## β-Si3N4(0001) with 6.0 OH and 6.0 NH per nm², butanal adsorbed, 1.50 nm² cell
r2SCAN+rVV10 results
remark: the slab has a lower form
minimum O(molecule)–H(surface) distance: 1.79 Å
Bader charge of the adsorbate: 0.05 e

## reaction RuOI2(g) + e⁻ → RuI2⁺(g) + O(g) + 2e⁻
PBE0-D3(BJ)//ωB97X-D3(BJ) results
remark: not checked against measurements; a ground state's spin is unsure
thermochemical threshold at 0 K: 12.95 eV

## clean Ru(10-10) surface, reaction MoO2Cl2 → MoO2Cl* + Cl*, surface cell area 0.92 nm²
RPBE//r2SCAN+rVV10 results
remark: not checked against measurements; its electronic state is in doubt; r2SCAN+rVV10's magnetism here may be an artefact; the path is probably at a poor site
energy of the adsorbed products relative to the separated reactants: -2.19 eV

## hydroxylated m-HfO2(-111) with terminal and bridging OH coverages of 2.3 and 2.3 nm⁻², O atom (bonded to C and Si; one of 2 alike) of intact adsorbed Si(OEt)4, coverage 0.76 × 10¹⁴ cm⁻²
HSE06 ΔSCF on r2SCAN+rVV10 geometries results
remark: its lab check passed, but had no case like this
EB(O 1s) (adsorbate-free surface E_vac = 0, calibrated to one experimental line): 536.33 eV
O 1s relative binding energy (substrate line set to zero): 1.13 eV

## amorphous InGaZnO4 generated with a cooling rate of 3 K/ps, H atom (of a hydroxyl; nearest O at 0.991 and 1.74 Å; its O has Zn at 2.02 Å (which has 4 O), Ga at 2.16 Å (5 O), In at 2.32 Å (6 O)) at interstitial H (charge +1; as a hydroxyl; nearest metals Zn at 2.4 Å, Zn at 2.5 Å, In at 2.6 Å, Ga at 2.9 Å and In at 3.0 Å)
LAK on r2SCAN geometries results
remark: such values missed their lab check, which had only other elements; a learned potential made the glass; includes a lasting rearrangement of the glass
NQCC C_Q for ²H: 0.217 MHz
ηQ: 0.06

## W(110), with half a layer of O in threefold hollows (2×1), etch step *W + *OH + HCl(g) → *W-Cl + H2O(g) (HCl turning OH into H2O; once the site has reacted with 1 HCl), 1.13 nm² cell
r2SCAN+rVV10 results
remark: not checked against measurements; a better way to the gas may need less
energy to desorb the gaseous product: 0.74 eV

## FeH(g) + e⁻ → Fe⁻(g) + H(g)
B2GP-PLYP-D3(BJ)//ωB97X-D3(BJ) results
remark: not checked against measurements; spin-contaminated
thermochemical threshold at 0 K: 1.45 eV

## amorphous Si2N2O with 1.7 NH2, 3.4 OH and 3.4 NH per nm², surface N atom (bonded to 2 H and Si; level with the surface's top heavy atom; one of 2 alike)
r2SCAN+rVV10 results
remark: one small patch, and a learned potential made the glass; the surface is metastable, as it has a lower form
d(N–H): 1.01 Å
d(N–Si): 1.71 Å

## Si dangling bond with mixed back-bonding (two C, one N) near nitrided-SiO2-covered 4H-SiC(11-20), 0.6 Å into the 4H-SiC from interface 1, total charge 0, reaction: Si• + HCl → Si-Cl + H
RPBE results
remark: one path at one site in one model; the start is hardly a minimum; the reactants have a lower arrangement; not checked against measurements
initial-state energy on the reaction path, measured from the bare neutral dangling bond and isolated HCl: 1.71 eV

## gaseous SnMe2Br⁺, singlet, cation of: bromodimethyltin
ωB97X-D3(BJ) results
Hirshfeld atomic charge of Sn: 0.82 e
Hirshfeld group charge of each methyl ligand: 0.09 e
Hirshfeld atomic charge of Br: 0.00 e

## amorphous In-Ga-Zn oxide (In:Ga:Zn = 2:1:1), O atom (bonded to 3 In and 1 Ga; 3.03 Å from the defect) at an O vacancy (charge 0; the missing O was bonded to 2 In and 1 Ga; nearest metals Ga at 1.6 Å, In at 1.7 Å, In at 2.2 Å, Zn at 3.8 Å and In at 3.9 Å)
r²SCAN results
remark: such values missed their lab check; a learned potential made the glass
¹⁷O quadrupolar coupling constant C_Q: -3.46 MHz
ηQ: 0.11

## cubic AlP (F-43m, no. 216), Sn_Al at the (111) intrinsic stacking fault, defect charge of +1
r2SCAN (VASP) results
remark: not checked against measurements; uncertain by about 0.005 eV from the potential step across the fault
dopant segregation energy at the site closest to the fault plane, taken from the side of the polar fault with the lower dopant energy, negative values meaning segregation is favored: 0.035 eV
minimum segregation energy over sites near the planar fault, for the side of the polar fault on which the defect has the lower energy, negative if bound to the fault: 0.019 eV

## amorphous oxide with a metal composition of In:Ga:Zn = 10:1:1, O atom (bonded to 2 In and 2 Ga; 2.66 Å from the defect) at interstitial H (charge -1; as a hydroxyl; nearest metals In at 2.6 Å, Ga at 2.6 Å, Ga at 2.8 Å, In at 2.8 Å and In at 3.1 Å)
r²SCAN results
remark: such values missed their lab check; a learned potential made the glass; it may ionize in a larger cell; metals trap two of the electrons, and in HSE06 such forms are almost never as stable as charge +1; includes a lasting rearrangement of the glass
¹⁷O quadrupolar coupling constant C_Q: -1.52 MHz
ηQ: 0.48

## alpha-Al2O3, vacancy–vacancy complex (v_{O}–v_{O}), charge +1, spin 1/2, about Ci symmetry, nucleus: Al with 4 O at 1.85 to 1.97 Å, 3.27 Å from the atom with the most spin, mean of 2 alike
HSE results
remark: the isotropic part lacks core polarization
a_iso(²⁷Al): -94.2 MHz
axial hyperfine coupling constant b of ²⁷Al with A∥ = a + 2b: 10.7 MHz

## the aqueous cleavage of the Si-Si bond of SiH2-SiH2 in the ring SiH2(SiH2)4 (a cluster model of amorphous silicon) by HF2⁻, 3 further explicit waters, etchant at 1 mol/L, associative path
r2SCAN-D4/SMD//B3LYP-D4 results
remark: this method missed its lab check; the change with temperature is unreliable; rough, as its top isn't a saddle
log10 k (Eyring, per bond, k in s⁻¹, 80 °C, 1 M etchant): -0.8

## bilayer of PtSSe (S-Pt-Se from the bottom) on H-MoTe2 in AbA AbC stacking, bottom-up stacking notation, uppercase anions, strained into a commensurate 1×1 cell
optB86b-vdW results
remark: not checked against measurements; sensitive to the choice of valence shells
energy change on going from AbA BcA to this stacking: 124.11 meV per unit cell
perpendicular distance between facing atomic planes of neighbouring layers: 3.851 Å

## gas-phase reaction MoCl5 + Si(OH)2(OSiH3)2 → Mo(OSi(OH)(OSiH3)2)Cl4 + HCl, second reactant: a molecular model of a geminal silanol; surface modeled: silica
ωB97X-D3(BJ) results
d(Mo-Cl) for the reacting bond of reactant 1: 2.28 Å
Mayer bond index for the Mo-Cl bond that reacts in the first reactant: 1.13
Mo partial charge in the first reactant (Hirshfeld scheme): 0.65 e
reacting H-O bond distance in reactant 2: 0.96 Å
Mayer bond order of the reacting H-O bond in the second reactant: 0.93

## gas-phase ligand exchange Mo(N(CH3)2)4 + BH3 → MoH(N(CH3)2)3 + BH2N(CH3)2
r2SCAN-D4//ωB97X-D3(BJ) results
remark: not checked against measurements
ΔH of reaction at 298 K: -97.6 kJ/mol

## a-SiO2 with 4.1 OH/nm², reaction O-H* + SiCl4 → O-SiCl3* + HCl (first ligand exchange), 1.45 nm² supercell
transition-state theory on ωB97M-V//r2SCAN+rVV10 with a CCSD(T) cluster correction results
remark: r2SCAN+rVV10 missed its lab check on barriers; one patch of a glass that a learned potential made
base-10 logarithm of the per-site rate (s⁻¹, per free site) of barrier crossing from the gas at 1 Torr and 100 °C: -8.7
base-10 logarithm of the per-site rate (s⁻¹, per free site) of barrier crossing from the gas at 1 Torr and 200 °C: -6.9
base-10 logarithm of the per-site rate (s⁻¹, per free site) of barrier crossing from the gas at 1 Torr and 300 °C: -5.6
base-10 logarithm of the per-site rate (s⁻¹, per free site) of barrier crossing from the gas at 1 Torr and 400 °C: -4.7
log₁₀ of the first-order rate constant for reaction from the adsorbed state, in s⁻¹, at 100 °C: -5.7
log₁₀ of the first-order rate constant for reaction from the adsorbed state, in s⁻¹, at 200 °C: -2.2

## fluorinated bixbyite In2O3(111), with 3.4 F per nm², reaction In* + 3 F* + SiI4(g) → In vacancy + InF2I(g) + SiFI3(g) at a top In atom (originally bonded to 3 O and 3 F), 1.78 nm² cell
rev-vdW-DF2//r2SCAN+rVV10 results
remark: r2SCAN+rVV10 missed its lab check on which materials etch
overall energy of reaction per atom etched: 4.02 eV

## Ni(CH2CHCH2)2 adsorbed on the Ni (111) facet
detailed balance with unit sticking on rev-vdW-DF2 results
remark: this method missed its lab check on binding energies
log10 k_des (s⁻¹) at 200 °C: -4.6
log10 k_des (s⁻¹) at 300 °C: -0.7
log10 k_des (s⁻¹) at 400 °C: 2.0

## layered hexagonal (held flat) GaN with Zn on 4.17% of the cation sites and Si on 4.17% of the cation sites, stress-free, one quasi-random Ga44Zn2Si2N48 cell
GGA-PBEsol results
remark: not checked against measurements
unit-cell dimension a: 3.299 Å
cell parameter c: 4.710 Å

## As in place of one Si atom 0.5 Å below the Si/Ti-terminated C54-TiSi2(131) surface, axes a < b < c
RPBE on rescaled rev-vdW-DF2 geometries results
remark: the same calculation in rev-vdW-DF2 missed its lab check on pure metals
ΔE_sub (As from AsH3(g) − 3/2 H2(g), Si to Si(s)): -0.70 eV
impurity segregation energy, E(this site) − E(same site type 4.6 Å deep): -0.37 eV

## reaction Ta(CH3)3Cl2(g) + SiH4(g) → Ta(SiH3)(CH3)2Cl2(g) + CH4(g)
ωB97X-D3(BJ) results
activation entropy at 298 K and 1 bar relative to the separated reactants on the singlet surface: -158.2 J/(mol K)
ZPE correction to the singlet barrier height measured from the isolated reactants: 10.8 kJ/mol

## triclinic HfZrO4 (P-1, no. 2), Y-on-Hf substitution (Y_{Hf}), ordered phase of the alloy
r2SCAN with HSE06 band edges + a polaron self-interaction correction results
remark: a charge may not be stable; such peaks were too low in GaN; this method missed its lab check on levels
photoluminescence peak energy for radiative recombination of a conduction-band electron with the defect in charge state 0: 3.63 eV

## Ir (Fm-3m), dissolved Ag
optB86b-vdW on r2SCAN geometries results
remark: the same calculation in r2SCAN missed its lab check on differences between solutes
equilibrium Ea for diffusion via vacancies, from the ground-state site: 4.08 eV

## organosilicate glass (SiCOH) with CH3/Si = 1 (Si22C22O33H66 model), reaction Si-O + H2 → Si-H + H-O of one molecule with one Si-O bond, in the pre-reaction complex at one 1.63 Å bond selected for its low-energy transition state, attacked Si coordinated to 3 O and 1 C, leaving O to 2 Si at 132° to that bond
r2SCAN+rVV10 results
remark: the glass is a bond-switching model
internuclear distance r between the attacked silicon and the leaving oxygen: 1.63 Å
distance from the molecule-derived attacking H to the attacked Si site: 4.05 Å
r(attacking H···transferred H): 0.75 Å
distance of the transferred hydrogen atom from the leaving oxygen atom: 2.81 Å

## gas-phase reaction Si(CH3)3(OCH3) + cyclo[NHSiH2NHSiH2] → Si(CH3)3(cyclo[NSiH2NHSiH2]) + CH3OH, second reactant: a molecular model of a silazane ring of two Si; surface modeled: silicon nitride
ωB97M-V//ωB97X-D3(BJ) results
quantum tunnelling correction factor at 100 °C from the Eckart model for the highest transition state: 1.3
quantum tunnelling correction factor at 200 °C from the Eckart model for the highest transition state: 1.2
quantum tunnelling correction factor at 300 °C from the Eckart model for the highest transition state: 1.1
quantum tunnelling correction factor at 400 °C from the Eckart model for the highest transition state: 1.1

## amorphous In-Ga-Zn oxide (In:Ga:Zn = 3:1:2), In atom (neighbours O at 2.08, 2.08, 2.14, 2.18 and 2.30 Å; H at 2.44 Å; nearest metal In at 3.05 Å; 2.44 Å from the defect) at interstitial H (charge 0; as H on metal; nearest metals Zn at 1.9 Å, In at 2.1 Å, In at 2.4 Å, Zn at 2.8 Å and In at 3.3 Å)
LAK on r2SCAN geometries results
remark: a learned potential made the glass; the structure isn't a minimum in HSE06; the isotropic part lacks core polarization; this form is never the stable one in HSE06
isotropic hyperfine constant A_iso of ¹¹⁵In: -81.0 MHz
smallest-magnitude eigenvalue of the In-115 hyperfine matrix: -74.0 MHz
principal ¹¹⁵In hyperfine coupling constant of intermediate magnitude: -83.0 MHz
principal hyperfine parameter Aii of ¹¹⁵In (largest in magnitude): -85.0 MHz

## cubic CoSi2 (Fm-3m, no. 225), CaF2-type, (100) biaxial tension, equal in-plane strains, zero out-of-plane normal stress
r²SCAN results
remark: past the first instability in r2SCAN
mean in-plane Cauchy stress at a biaxial strain of 26%: 32.4 GPa
mean in-plane Cauchy stress at a biaxial strain of 28%: 32.0 GPa
mean in-plane Cauchy stress at a biaxial strain of 30%: 31.4 GPa

## interstitial H in amorphous Ga-Zn oxide (Ga:Zn = 1:2), 156-atom sample no. 7
DD-PBE0 + transition-state theory with r2SCAN prefactors results
remark: a learned potential made the glass; the activation energy is too high, to judge by measurements
log10 of the defect diffusivity in cm²/s, charge +1, 100 °C: -20.9
log10 of the defect diffusivity in cm²/s, charge +1, 200 °C: -16.7
log10 of the defect diffusivity in cm²/s, charge +1, 300 °C: -14.0
log10 of the defect diffusivity in cm²/s, charge +1, 400 °C: -12.1

## ZrO2:N in the monoclinic P21/c phase, N on 3.12% of the anion sublattice, compensating V_O on 1.56% of sites, lattice-matched to the (001) plane of the polar phase at 0% biaxial strain, in its own lowest-energy orientation, Zr32O61N2 supercell
GGA-PBEsol results
remark: not checked against measurements
tr(ε^S)/3 (static, relative): 20.6
static κ normal to the film at fixed strain, long axis out-of-plane, 2-fold axis in-plane: 17.5
average high-frequency dielectric constant ε∞: 5.42
ε_min^S (static, smallest principal value): 17.3
intermediate principal static dielectric constant at constant strain: 22.1
largest principal static εr at constant strain: 22.5